Calculated properties

[HSE06+SOC] CuNbN2 in R-3m: undoped Seebeck coefficient with scattering by density of states (600 K) = 690 μV/K, undoped Seebeck coefficient with scattering by density of states (900 K) = 383 μV/K
[r2SCAN+U] SrV₂O₅ in Pmmn: mean on site force constant (Sr) = 123 N/m, mean on site force constant (V) = 555 N/m, mean on site force constant (O) = 231 N/m
[r²SCAN] ordered Mg₀.₅Cd₀.₅S in Cm: mean on site force constant (Mg) = 111 N/m, mean on site force constant (Cd) = 97 N/m, mean on site force constant (S) = 126 N/m
[r²SCAN] K₂Ti₄O₉ in C2/m: energy above hull = 0.0 meV/atom, cohesive energy = 6.18 eV/atom, density = 3.44 g/cm³